compound; symmetry; case; functional; remark; result
InGaPSb; R3m; under biaxial strain of +1.5% in the (0001) plane; DFT-PBEsol; -; strain normal to the (0001) plane -0.753 %
HfSiC2; R3m; -; DFT-r2SCAN; doubtful; electron effective mass 0.64 electron masses